Calculations on the point defect Fe_Pd in CoPdZn6 (P4/mmm) (1 in 4) with PBEsol yield a substitution energy of 1.32 eV.
With r²SCAN+rVV10, we obtain for a 2D sheet of Nb2Mo2S3Se5 (Cm) (1 layer) (remark: doubtful) a conduction band minimum below the vacuum level of 5.74 eV.
Calculations on the (110) surface of Ti3GeC (Cmcm) (9.1 Å film) with r²SCAN yield a theoretical bandgap of 0.00 eV.
With HSE06, we obtain for BaSrCoWO6 (F-43m) (remark: not the ground state) a max. atomic spin moment m_s of 2.731 μB.
With r²SCAN-L, we obtain for a (100)-oriented surface of Pd8AgTe2 (C2/m) (13.8 Å film) a work function Φ of 4.64 eV.
With r²SCAN+rVV10, we obtain for the (100) surface of Rb2NiCl5 (I4mm) (7.0 Å film) a max. atomic spin moment m_s of 0.848 μB.
Calculations on Ca2RhGeSn (C2/m) with PET-MAD-S 1.6 (machine-learned potential) yield a B_0 of 57 GPa.
Calculations on ScZrRuIn (P4mm) with LDA (remark: doubtful: it includes the strain energy of another functional's geometry) yield a formation energy per atom of -0.55 eV atom⁻¹.
Calculations on a neutral Ac-on-Na antisite (site 1 of 2) in KNa2AcI6 (R3) (30-atom cell) with HSE06 yield a theoretical largest energy gap near the Fermi level of 3.070 eV, a theoretical energy gap between occupied and unoccupied states of 1.046 eV, a total spin moment per cell of 2 μB and a max. atomic spin moment m_s of 0.308 μB.
Calculations on the (010) surface of Cd4S3Te (Cm) (10.6 Å film) with LDA yield a theoretical bandgap of 1.32 eV.
Calculations on the point defect He_i (q = 0) in MgIn4Ga4 (I4/mmm) (27-atom cell, from the pure elements) with r²SCAN yield an energy of formation of 2.44 eV.
Calculations on Li2Ti2Pt2AlGa (P4mm) with r²SCAN yield a volume per atom of 15.0 Å³ per atom.
Calculations on the point defect Cu_Mg in MgHfZn2 (Fm-3m) (1 in 8) with HSE06 yield a substitution energy of 0.23 eV.
With HSE06, we obtain for the point defect V_Ir (q = 0) in IrPd7 (Fm-3m) (32-atom cell) a mean density of states in a window of roughly ±0.4 eV centred on E_F of 1.205 states/eV per atom.
Calculations on a (11-20)-oriented surface of RbCaCl3 (R3c) (3.8 Å film) with PBEsol+D3 yield an ionization energy of 6.34 eV.
Calculations on a (10-10)-oriented surface of TiPdIn (P6_3/mmc) (12.0 Å film) with r²SCAN+D3(BJ) yield a mean density of states in a window of roughly ±0.2 eV centred on E_F of 0.901 states/eV per atom.
With PBEsol, we obtain for a (10-10)-oriented surface of Cd2ZnSe3 (P31m) (18.8 Å film) an ionization energy of 5.66 eV.
With r²SCAN, we obtain for the point defect V_Rh (q = 0) (site 3 of 4) in Ti2MoRh9 (P4/mmm) (48-atom cell) a mean density of states in a window of roughly ±0.4 eV centred on E_F of 0.712 states/eV per atom.
Calculations on Ti substituting for Ge in GeSb2Te4 (R3m) (1 in 7) with r²SCAN+rVV10 yield a unit-cell edge length a of 4.225 Å, a c lattice constant of 42.68 Å, a doped-site bond distance d_avg, averaged over the 3 nearest neighbours of 2.837 Å and a change in cell volume per atom of -0.517 %.
Calculations on a (110)-oriented surface of Ta2Pd3 (I4/mmm) (6.0 Å film) with r²SCAN+SOC (remark: doubtful: it includes the strain energy of another functional's geometry) yield a γ_surf of 2.26 J m-2.
With N12-SX, we obtain for a 2D sheet of Mg2SeI2 a conduction band minimum below the vacuum level of 3.01 eV.
With r²SCAN+SOC, we obtain for Ba2ScPd4Sb3 (P-4m2) a mean density of states in a window of roughly ±0.4 eV centred on E_F of 0.540 states/eV per atom.
With BEEF-vdW, we obtain for Ca substituting for Ba (9-fold site) in Ba3SrPt2O9 (P-3m1) (1 in 6) a mean density of states in a window of roughly ±0.4 eV centred on E_F of 0.677 states/eV per atom.
With SevenNet-l3i5 (machine-learned potential), we obtain for a neutral Ag-on-Y antisite (site 2 of 2) in Y3AgGa12 (P4/mmm) (32-atom cell, from the pure elements) an energy of formation of 2.23 eV.
With B1WC, we obtain for Cd5Hg3Se6Te2 (P1) a theoretical largest energy gap near the Fermi level of 0.577 eV and a theoretical energy gap between occupied and unoccupied states of 0.577 eV.
With r²SCAN, we obtain for the point defect S_O (next to 2 Si) in K2NiF4-type Ca2SiO4 (1 in 20) a substitution energy of 6.54 eV.
Calculations on Sb substituting for S (site 2 of 4) in Hf3SnS4Se4 (P3m1) (1 in 12) with r²SCAN+D3(BJ) (remark: doubtful) yield a total spin moment per cell of 0.117 μB and a max. atomic spin moment m_s of 0.031 μB.
Calculations on Sc4TlIn3Se8 (R-3m) with MACE-MPA-0 (machine-learned potential) yield a Debye characteristic temperature from elastic data of 235.2 K.
With r²SCAN, we obtain for CoSbTe (P2_1/c) a formation energy per atom of -0.20 eV atom⁻¹.
With PBEsol, we obtain for a (101)-oriented surface of Sr2Pd (I4/mcm) (7.6 Å film) (remark: doubtful: the cell's symmetry or starting geometry may have kept it from a lower structure) a γ_surf of 0.53 J m-2.
With r²SCAN+SOC, we obtain for the (001) surface of Pb2CdS3 (Cmcm) (5.8 Å film) (remark: doubtful: it includes the strain energy of another functional's geometry) a γ_surf of 0.13 J m-2.
With vdW-DF3-opt1, we obtain for the point defect V_Tc (q = 0) (6-fold site) in C14 Laves phase ScTc2 (P6_3/mmc) (36-atom cell) a mean density of states in a window of roughly ±0.4 eV centred on E_F of 0.979 states/eV per atom.